Simulation summary

r²SCAN ΔSCF on r²SCAN+rVV10 geometries gives a surface Ru atom (bonded to H, 6 Al and 4 Ru, and to C and In of the adsorbate; 0.2 Å above the adsorbate-free surface's top heavy atom; one of 2 alike) beside intact adsorbed InMe3 on bare RuAl(110) (coverage 1.00 per nm²) (remark: its lab check passed, but had no case like this; at best metastable, as a reacted form is lower) a core-level Ru 3d5/2 binding-energy shift (relative to the substrate's own line) of 0.26 eV, an initial-state part of the Ru 3d5/2 shift (relative to the substrate's own line) of 0.37 eV and a final-state (screening) part of the Ru 3d5/2 shift (relative to the substrate's own line) of -0.11 eV.
r²SCAN ΔSCF on r²SCAN+rVV10 geometries predicts that a Ru atom (bonded to 8 C) of intact adsorbed RuCpEt(CO)2 on bare (0001)-oriented ruthenium surface (0.99 nm⁻² coverage) (remark: not checked against measurements; at best metastable, as a reacted form is lower; less sure for a transition metal in a compound) has a core-level Ru 3d5/2 binding-energy shift (relative to Ru bonded to 8 C in gaseous RuCpEt(CO)2, after adding the adsorbate-free surface's work function) of -1.61 eV, an initial-state part of the Ru 3d5/2 shift (relative to Ru bonded to 8 C in gaseous RuCpEt(CO)2, after adding the adsorbate-free surface's work function) of 1.25 eV and a final-state (screening) part of the Ru 3d5/2 shift (relative to Ru bonded to 8 C in gaseous RuCpEt(CO)2, after adding the adsorbate-free surface's work function) of -2.86 eV.
r²SCAN ΔSCF on r²SCAN+rVV10 geometries gives a Ru atom (in C8H8O2Ru; bonded to 6 C, and to O of the surface) of the adsorbed product of the step Ru(chd)(CO)3 → Ru(chd)(CO)2* + CO (chd = 1,3-cyclohexadiene) on hydroxylated monoclinic HfO2(-111), with 2.3 terminal OH and 2.3 bridging OH per nm² (coverage 0.76 per nm²) (remark: not checked against measurements; the product may have lower forms; less sure for a transition metal in a compound) a core-level Ru 3d5/2 binding-energy shift (relative to Ru bonded to 7 C in gaseous Ru(chd)(CO)3) of -1.12 eV, an initial-state part of the Ru 3d5/2 shift (relative to Ru bonded to 7 C in gaseous Ru(chd)(CO)3) of -0.26 eV and a final-state (screening) part of the Ru 3d5/2 shift (relative to Ru bonded to 7 C in gaseous Ru(chd)(CO)3) of -0.86 eV.
PBEsol ΔSCF on r²SCAN+rVV10 geometries predicts that a Ru atom (bonded to 7 C) of gaseous tricarbonyl(1,3-cyclohexadiene)ruthenium (Ru(chd)(CO)3) (one molecule in free space) (remark: its lab check passed, but lacked some of these elements; less sure for a transition metal in a compound) has a core-level Ru 3d5/2 binding-energy shift (relative to Ru bonded to 10 C in gaseous RuCp2) of 1.52 eV.
RPBE ΔSCF on r²SCAN+rVV10 geometries gives a Ru atom (in C8H10O2Ru; bonded to 6 C, and to O and 2 Mo of the surface) of reacted tricarbonyl(2,3-dimethylbutadiene)ruthenium (split into C8H10O2Ru (on Mo and O) and CO (on Mo)) on Mo(110)-(2×1) with 0.5 ML of O in threefold hollow sites (0.89 nm⁻² coverage) (remark: not checked against measurements; other products may be lower; less sure for a transition metal in a compound) a core-level Ru 3d5/2 binding-energy shift (relative to Ru bonded to 7 C in gaseous Ru(dmbd)(CO)3, after adding the adsorbate-free surface's work function) of -1.72 eV.
r²SCAN ΔSCF on r²SCAN+rVV10 geometries predicts that a Ru atom (in C5H5Ru; bonded to 5 C, and to 3 Si of the surface) of the adsorbed product of the step Si-H* + RuCp2 → Si-Ru(C5H5)* + CpH on Si(100)-(2×1):H with H–Si–Si–H dimers (0.85 nm⁻² coverage) (remark: not checked against measurements; the product may have lower forms; less sure, as electrons probably drifted into a level that the hole pulls down; less sure for a transition metal in a compound) has a core-level Ru 3d5/2 binding-energy shift (relative to Ru bonded to 10 C in gaseous RuCp2) of -0.91 eV and a final-state (screening) part of the Ru 3d5/2 shift (relative to Ru bonded to 10 C in gaseous RuCp2) of -2.33 eV.
HSE06 ΔSCF on r²SCAN+rVV10 geometries gives a Ru atom (in a molecule with no bond to the surface; bonded to 10 C) of intact adsorbed RuCp2 on SiO<sub>2</sub>(101) (α-cristobalite, single SiOH: 4.9 nm⁻²) (0.61 nm⁻² coverage) (remark: not checked against measurements; less sure for a transition metal in a compound) a core-level Ru 3d5/2 binding-energy shift (relative to Ru bonded to 10 C in gaseous RuCp2) of 0.17 eV.
r²SCAN ΔSCF on r²SCAN+rVV10 geometries predicts that a Ru atom (in C8H10O2Ru; bonded to 6 C, and to 3 Al of the surface) of the adsorbed product of the step Ru(dmbd)(CO)3 → Ru(dmbd)(CO)2* + CO* (dmbd = 2,3-dimethylbutadiene) on bare Al(111) (coverage 0.91 per nm²) (remark: not checked against measurements; the product may have lower forms; less sure for a transition metal in a compound) has a core-level Ru 3d5/2 binding-energy shift (relative to Ru bonded to 7 C in gaseous Ru(dmbd)(CO)3, after adding the adsorbate-free surface's work function) of -2.23 eV, an initial-state part of the Ru 3d5/2 shift (relative to Ru bonded to 7 C in gaseous Ru(dmbd)(CO)3, after adding the adsorbate-free surface's work function) of 0.18 eV and a final-state (screening) part of the Ru 3d5/2 shift (relative to Ru bonded to 7 C in gaseous Ru(dmbd)(CO)3, after adding the adsorbate-free surface's work function) of -2.41 eV.
RPBE ΔSCF on r²SCAN+rVV10 geometries gives a Ru atom (in C10H9Ru; bonded to 10 C) of reacted RuCp2 (split into C10H9Ru (on Co) and H (on Co)) on bare Co(0001) (coverage 1.19 per nm²) (remark: not checked against measurements; other products may be lower; less sure for a transition metal in a compound) a core-level Ru 3d5/2 binding-energy shift (relative to Ru bonded to 10 C in gaseous RuCp2, after adding the adsorbate-free surface's work function) of -0.44 eV.